Simulation summary

Ga10Si2O19 in Cmc21, (010) surface plane; r²SCAN; surface energy γ: 1.19 J/m²
BeCoAlO4 in Pnma, (201) surface, no spin; r²SCAN (remark: may be polar); surface energy γ: 2.16 J/m²
Cu(NO3)2 in Fdd2, (010) surface; r2SCAN+U+rVV10; surface energy γ: 0.16 J/m²
Ba4Ag3Si20 in P-43n, (211) surface plane; r²SCAN; surface energy γ: 0.89 J/m²
tantala in I-4m2, (105) surface plane; r²SCAN; surface energy γ: 0.97 J/m²
half-Heusler titanium nickel tin, (210) surface plane, non-spin-polarized; r²SCAN; surface energy γ: 2.15 J/m²
Cu6Al19Se32 in P-4, (001) surface plane; r²SCAN; surface energy γ: 0.53 J/m²
ruthenium monosilicide in Pnma, (101) surface plane; PBEsol; surface energy γ: 2.27 J/m²
Pt5Al6O12 in P-62m, (11-20) surface plane; r²SCAN; surface energy γ: 1.41 J/m²
Sc4Hf3N8 in I4/mmm, (001) surface plane; r²SCAN; surface energy γ: 1.22 J/m²
TiSi39C40 in Pm, (10-1) surface plane; r²SCAN (remark: may be polar); surface energy γ: 3.34 J/m²
CuSiAsS in R3m, (01-15) surface plane; r²SCAN (remark: may be polar); surface energy γ: 0.79 J/m²